DFT results

DFT (LDA) predicts that the (100) surface plane of orthorhombic Mg2InBi (Pmmn) (slab thickness = 10.5 Å) has a work function of 3.58 eV. DFT-r2SCAN gives the (11-20) surface plane of rhombohedral Mg3TiRh4 (R-3m) (slab thickness = 10.9 Å) a work function of 4.23 eV. DFT-PBEsol predicts that tetragonal CaPbTeS (P4/mmm) has an average volume per atom of 28.7 Å³ per atom. HSE12 predicts that tetragonal Sc5Ru4Au (P4/mmm) has a D(E) averaged from about 0.2 eV below to about 0.2 eV above EF of 0.367 states/eV per atom. PET-OMAD-S (machine-learned potential) predicts that a neutral Mg-on-Nb antisite in cubic MgNbRuIr (F-43m) (supercell size: 32 atoms, reference: pure elements) has a formation energy of 0.65 eV. DFT-r2SCAN predicts that the (100) surface plane of tetragonal Sr2Sc2Bi2S (I4/mmm) (slab thickness = 12.2 Å) has a D(E) averaged from about 0.2 eV below to about 0.2 eV above EF of 0.817 states/eV per atom. DFT-r2SCAN gives the (100) surface plane of monoclinic Pt4CuGa (C2/m) (slab thickness = 5.5 Å) a work function of 5.58 eV. DFT-HSE06 predicts that a neutral Cd vacancy (site 1 of 3) in Cd6SSe2Te3 (P-4m2) (24-atom cell, from the pure elements) (remark: doubtful: the cell, or its vacuum, may be too small for this result) has a formation energy of 2.65 eV. HSE03 predicts that In substituting for Si in Mn5Si3-type Zr5Si3 (P63/mcm) (1 in 12) has a D(E) averaged from about 0.4 eV below to about 0.4 eV above EF of 0.417 states/eV per atom. LAK gives a N dopant on an O site in a sheet of CrOCl (12.5% N doping) a VBM depth below vacuum of 6.78 eV. DFT-r2SCAN predicts that the (110) surface plane of orthorhombic MoPt2 (Immm) (slab thickness = 13.5 Å) has a calculated VBM–CBM gap of 0.00 eV. DFT-PBEsol predicts that tetragonal ordered Mg0.4Zn0.6Se (I-4m2) has a second-order elastic constant C13 of 48.01 GPa, a second-order elastic constant C33 of 77.58 GPa, a second-order elastic constant C44 of 27.76 GPa, a Poisson's ratio νH in the Hill approximation of 0.334, a longitudinal sound velocity vl (polycrystalline) of 4.383 km/s and a S-wave velocity of the polycrystalline material of 2.188 km/s.